Computed values

formula; system; theory; remark; O 1s binding energy shift in the initial-state approximation, relative to the O mean in the pristine film [eV]; initial-state O 1s core-level binding energy shift relative to the same atom in the defect-free structure [eV]
amorphous InGaZnO4 of low density (5.53 g/cm³); "O atom (bonded to 1 Ga and 2 Zn; 3.45 Å from the defect) at an O vacancy (charge 0; the missing O was bonded to 2 In and 1 Ga; nearest metals Ga at 1.2 Å, In at 1.8 Å, In at 2.6 Å, Ga at 3.3 Å and Zn at 3.6 Å)"; r²SCAN; "not checked against measurements; a learned potential made the glass; with the core hole its sign may differ"; 0.47; 0.04